First-principles data

Formula  Symmetry  System  Functional  Remark  Result
Sn2ZrSe6  R-3  2D form, 2 layers  BEEF-vdW  -  electron affinity 6.0 eV
Mg2Pt6B  P4/mmm  -  r2SCAN+SOC  -  density of states within about 0.4 eV of the Fermi level 0.501 states/eV per atom
NbTaHf  P3m1  Ti at the Nb position, 1 in 9  r2SCAN  -  density of states within about 0.4 eV of the Fermi level 1.185 states/eV per atom
MnBaAs2O8  C2/m  neutral O vacancy (site 1 of 3), 36-atom cell  DSH  not the ground state  computed widest gap near the Fermi level 3.533 eV; computed gap between filled and empty levels 3.533 eV; net spin moment of the cell 9 μB; largest spin moment on one atom 3.556 μB
TlCaSbCl6  P312  neutral Sb self-interstitial, 27-atom cell  PBEsol+SOC  -  net spin moment of the cell 0.990 μB; largest spin moment on one atom 0.303 μB; largest orbital moment on one atom, in size 0.009 μB
Pb7S2Se2Te3  C2/m  -  vdW-DF-cx  -  computed widest gap near the Fermi level 0.503 eV; computed gap between filled and empty levels 0.503 eV
CuScY  P4/nmm  -  LDA  -  density of states within about 0.2 eV of the Fermi level 1.257 states/eV per atom
(100) PbCaO3 surface  Pnma  5.9 Å film  MACE-MPA-0 (machine-learned potential)  -  surface energy 0.8 J/m2
Al2CuNi  Fm-3m  Fe at the Al position, 1 in 16  PBEsol  -  substitution energy 1.0 eV
ZnCu2Au  P4/mmm  neutral Cu-on-Zn antisite, 32-atom cell, from the pure elements  r2SCAN+SOC  -  formation energy 0.3 eV
SeO2  Pmc2_1  Pb at the Se position (site 2 of 2), 25% Pb  rVV10  -  computed widest gap near the Fermi level 0.966 eV; computed gap between filled and empty levels 0.966 eV
NiPtSi  P4/nmm  -  r2SCAN  -  volume 13 Å³/atom